Ga<sub>2</sub>Mn (No. 123) was studied in r2SCAN, where its D<sub>calc</sub> equals 6.59 g/cm^3, its energy relative to competing phases equals 20 meV atom⁻¹, its cohesive energy equals 3.13 eV per atom and its total DOS at the Fermi energy equals 0.50 per eV per atom.
SnCuAgTe<sub>3</sub> (No. 11) was studied in r2SCAN+rVV10, where its volume equals 26.0 Å^3/atom.
Within r2SCAN, Ru<sub>7</sub>Pa<sub>3</sub>P<sub>4</sub> (No. 12) is found to have a hyperbolic window width ΔE of 0.00 eV, a chroma C* of 0.0, a L* of 78.8, an a* value of 0.00, a colour coordinate b* of 0.0 and a lowest plasma energy ħω_p over all polarisations of 1.90 eV.
Within HSE06, Cd<sub>3</sub>AsI<sub>2</sub>Cl (No. 6) is found to have a calculated smallest direct band-gap energy E<sub>g</sub>,dir of 1.72 eV.
Ga<sub>2</sub>O<sub>3</sub> (No. 12) (temperature: 300) was studied in Boltzmann equation in PET-MAD, on a structure that the potential relaxed and DFT didn't, where its coherence fraction κ<sub>C</sub>/κ<sub>L</sub> at 300 K (MLIP, BTE) equals 1.90 %, its fraction of the scattering of heat-carrying phonons arising from four-phonon (4ph) processes at 300 K in a Boltzmann transport calculation with a machine learning interatomic potential (MLIP) equals 5.4 %, its phonon MFP at 50% of cumulative κ<sub>L</sub> at 300 K from the Boltzmann transport equation with an MLIP equals 50.9 nm, its 300 K lattice thermal conductivity (LTC) along a from the Peierls–Boltzmann equation using a machine-learned potential equals 11.12 W/(m K), its lattice thermal conductivity along the b axis at 300 K from the Boltzmann transport equation with a machine-learning potential equals 20.42 W/(m K) and its MLIP-based BTE lattice thermal conductivity along c at 300 K equals 15.69 W/(m K). When Ga2O3 (β, C2/m) is measured, the thermal conductivity is 21 W/(m K).
Within r2SCAN, IrSbTe (No. 198) is found to have a D<sub>calc</sub> of 10.94 g/cm^3, an energy relative to competing phases of -89 meV atom⁻¹ and a cohesive energy of 4.46 eV per atom. When IrSbTe (P213) is measured, the density is 11.2 g/cm³ (pyrite type, 298 K, ordered, X-ray density).
Within r2SCAN+rVV10, for one domain at 0 K, FeBaF<sub>4</sub> (No. 36) is found to have an absolute value of the piezoelectric charge constant d<sub>33</sub> along the c axis of 1.1 pC/N.
Within r2SCAN+rVV10, TiCs<sub>2</sub>Se<sub>4</sub> (No. 12) is found to have a D<sub>calc</sub> of 4.14 g/cm^3, an energy relative to competing phases of 39 meV atom⁻¹ and a cohesive energy of 3.74 eV per atom.
Within an optimally tuned hybrid (PBE-based), Mg3MoN4 (Pmn21) is found to have a SR exact-exchange weight from optimal tuning of 18.1 % and a quadratic spread of the Wannier function used to tune the functional of 1.67 Å².
GaZn<sub>2</sub>O<sub>2</sub>N (No. 36) (temperature: 300) was studied in r2SCAN, where its highest principal lattice thermal conductivity (LTC) at 300 K from an r2SCAN phonon BTE calculation equals 41.76 W/(m K), its r2SCAN-BTE orientationally averaged lattice thermal conductivity at 300 K in the isotopically pure limit equals 38.97 W/(m K), its four-phonon contribution to the total scattering rate of heat-carrying phonons at 300 K (BTE, r2SCAN) equals 8.3 %, its mean free path above which phonons carry half of the heat at 300 K (Boltzmann transport, r²SCAN) equals 171.0 nm, its lattice thermal conductivity along the a axis at 300 K from the Boltzmann transport equation with r2SCAN equals 41.76 W/(m K) and its lattice thermal cond. κ<sub>latt</sub> ∥ b (T = 300 K, r2SCAN, Boltzmann eq.) equals 26.45 W/(m K).
Mg<sub>2</sub>Ge<sub>3</sub>O<sub>8</sub> (No. 12) was studied in r2SCAN+rVV10, where its D<sub>calc</sub> equals 4.97 g/cm^3, its energy relative to competing phases equals 40 meV atom⁻¹ and its cohesive energy equals 5.22 eV per atom.
CdAuRb<sub>2</sub> (No. 160) was studied in vdW-DF3-opt2, where its volume equals 44.8 Å^3/atom.